Computed values

When the Ti4Ru5Sn (110) surface (P4/mmm, #123) (8.7 Å film) is calculated with HISS, the E_vac − E_F is 4.5 eV.
We ran HSE06 on the Pd5Au4Ag2 (100) surface (P-1, #2) (9.5 Å film) and found that its E_vac − E_F is 5.0 eV.